Computed values

CsKBrI (R3m, No. 160), -1% uniaxial deformation along [0001] by r²SCAN → average transverse strain 0.393 %
Ga2AlN3 (I-4m2), +1.6% uniaxial strain along [110] by r²SCAN → average transverse strain -0.540 %
ScAl2N3 (I-4m2, No. 119), -1% uniaxial deformation along [001] by r²SCAN → average transverse strain 0.381 %
ordered Mg0.5Zn0.5O (P4/mmm, No. 123), +1.5% uniaxial deformation along [110] by r²SCAN → average transverse strain -0.444 %
Mg3ZnO4 (P3m1), +2% uniaxial strain along [0001] by r²SCAN → average transverse strain -0.508 %
SrCaAu2Ga2 (P-3m1, No. 164), -0.75% uniaxial deformation along [1-100] by r²SCAN → average transverse strain 0.257 %
V2MoO8 (Cmm2, No. 35), -1% uniaxial deformation along [100] by r²SCAN → average transverse strain 0.523 %
Si7Ge9 (P3m1), +1.6% uniaxial strain along [0001] by r²SCAN → average transverse strain -0.177 %
Sr3Ca3SnS8 (R-3m, No. 166), -1.5% uniaxial deformation along [11-20] by r²SCAN → average transverse strain 0.379 %
BaPdGe3 (I4mm, No. 107), -1% uniaxial deformation along [110] by r²SCAN → average transverse strain 0.297 %
Sr2CN2F2 (P-3m1, No. 164), -0.5% uniaxial deformation along [1-100] by HSE → average transverse strain 0.143 %
AlBAs2 (R3m, No. 160), -1% uniaxial deformation along [1-100] by r²SCAN → average transverse strain 0.183 %
SrMg2N2 (P-3m1, No. 164), -0.75% uniaxial deformation along [1-100] by r²SCAN → average transverse strain 0.162 %
21R-SiC (R3m, No. 160), +3.6% uniaxial deformation along [1-100] by r²SCAN → average transverse strain -0.447 %
Hf2GaN (P6_3/mmc, No. 194), +1% uniaxial deformation along [1-100] by r²SCAN → average transverse strain -0.241 %
Cs2HfBr5I (I4mm, No. 107), +2% uniaxial deformation along [110] by r²SCAN → average transverse strain -0.560 %